Calculated properties

## InGa5Sb6 (space group R3), neutral Ga vacancy (site 2 of 3), 24-atom cell, from the pure elements
PET-OMat-S (machine-learned potential) results
E_f: 1.94 eV